Calculated properties

ferroelectric orthorhombic hafnia, zirconium-hydrogen pair (Zr_Hf–H_i), charge +1, C1 symmetry, local vibrational mode: the 3rd highest of 3, a bend or wag of H across its bond to O
functional: HSE06 at r2SCAN's lattice
remark: may lie within the host's longitudinal optical band
harm. freq.: 837 cm^-1

Mg_Zr substitutional defect in amorphous ZrB2, mean value over the sites sampled
functional: PBEsol on r2SCAN geometries
remark: not checked against measurements; a learned potential made the glass
substitution energy with bulk Mg and bulk Zr as reference states: 1.96 eV

nitrogen vacancy near the interface of (1-100)-oriented GaN with SiO2, 1.7 Å into the GaN from interface 1, site bonded to 4 Ga
functional: TASK
remark: one site in one model; the defect moves or rebonds away from this site; includes a wider rearrangement of the stack; the same calculation in HSE06 missed its lab check
effective correlation energy U_eff at charge state 0: -0.90 eV

N2H4* → 2 NH2* over rhodium(111) bearing 1.9 (EtCp) per nm², in-plane cell area 1.57 nm²
functional: RPBE//rev-vdW-DF2
remark: not checked against measurements
reaction energy with each species adsorbed separately: -0.67 eV

periclase (magnesium oxide), fluorine-fluorine pair (F_O–F_O), charge +1, spin 1/2, about D2h symmetry, nucleus: O with 6 Mg at 2.02 to 2.14 Å, 2.02 Å from the atom with the most spin, mean of 4 alike
functional: r2SCAN on HSE06 geometries
remark: this charge is never the stable one; the sign means little, as η is near 1
oxygen-17 quadrupole coupling constant (QCC): -0.28 MHz

reaction Mo(CH2CHCHCH2)3* + O* → Mo(CH2CHCHCH2)2(CH2CHCCH2)* + OH* on the Mo(110) surface
functional: optB88-vdW//rev-vdW-DF2
remark: this method puts whole depositions too far uphill
reaction energy with each species adsorbed separately: 0.95 eV

4H-SiC (0001) bearing a single OH on each uppermost Si atom, ordered monolayer of the silanetriol C11H26O3Si (O-H* + R-Si(OH)3 → O-Si(OH)2R* + H2O, R = undecyl), 4.88 molecules/nm², 2 per cell
functional: rev-vdW-DF2
remark: not checked against measurements; on the hexagonally stacked one of this polytype's two terraces; the silanes aren't cross-linked
average reaction energy per adsorbate (uncoated surface and gas as reference, negative = favourable): -0.68 eV
areal reaction energy ΔE/A (uncoated surface and gas as reference, ΔE < 0 favorable): -3.3 eV/nm²

aqueous Al-P scission with H3PO4 as the etching species (AlCl2(H2O)-PH2 cluster for AlP), pathway with the entering group first bound to the metal, at 1 M etchant with 3 more explicit waters
functional: r2SCAN-D4/SMD//B3LYP-D4
remark: this method missed its lab check; includes the metal's uptake of water; the metal may hold too few waters
G(product complex) − G(separated reactants) at 25 °C: -114.6 kJ mol⁻¹

O dangling bond (backed by three Hf) near the interface of amorphous HfO2 on monolayer MoS2, 1.4 Å into the amorphous HfO2 from interface 2, total charge 0, reaction: O-H + H′2 → O-H′ + HH′
functional: RPBE + transition-state theory with a kT/h prefactor
remark: one path at one site in one model; more than one step, with one saddle converged; not checked against measurements
log₁₀ of the forward reaction rate (s⁻¹) including zero-point energy at 125 °C: 1.3
log₁₀ of the forward reaction rate (s⁻¹) including zero-point energy at 400 °C: 6.3
log10 k_r (s⁻¹, ZPE-corrected, T = 125 °C): 1.3
log10 k_r (s⁻¹, ZPE-corrected, T = 400 °C): 6.3

low-cristobalite SiO2(101) (single-silanol coverage: 4.9 nm⁻²), band of the Hf-O stretch of O bonded to C and Hf (mixed with the O-C stretch of CH3 bonded to O; 2 modes per cell) at the reacting site before the step O-Hf(OMe)3* → O-HfH(OMe)2* + H2C=O (earlier: Hf(OMe)4 monomer binds at O-H and loses OMe as MeOH), in-plane cell area of 1.6 nm²
functional: r2SCAN+rVV10
⟨d⟩ of the stretching bonds: 1.953 angstrom
bond-projected interatomic force constant in Cartesian coordinates: 20.1 eV/Å²

H2O* → OH* + H* on Ru(0001) with 1.3 hfac ligands per nm² preadsorbed, 1.59 nm² cell, hfac: hexafluoroacetylacetonate
functional: RPBE//rev-vdW-DF2
remark: not checked against measurements
reaction energy with each species adsorbed separately: 0.01 eV

bare monoclinic ZrO2(-111), I atom (bonded to Hf, and to Zr of the surface; I-Hf 2.95 Å, I-surface Zr 3.06 Å) of intact adsorbed HfI4, coverage 0.75 per nm²
functional: r2SCAN ΔSCF on r2SCAN+rVV10 geometries
remark: not checked against measurements
ΔBE(I 3d5/2) vs. I bonded to Hf in HfI4(g): -1.98 eV
ΔBE_initial(I 3d5/2) vs. I bonded to Hf in HfI4(g): -0.83 eV
final-state component ΔE_final of the I 3d5/2 shift from I bonded to Hf in HfI4 gas: -1.15 eV